DFT results

SrLaRu2Ge2 in P4mm by r²SCAN → electrical resistivity along the a axis at room temperature 87 uOhm cm, electrical resistivity along the c axis at room temperature 65 uOhm cm
tetragonal Ti3Se2 in I4/mmm by r²SCAN → electrical resistivity along the a axis at room temperature 24 uOhm cm, electrical resistivity along the c axis at room temperature 750 uOhm cm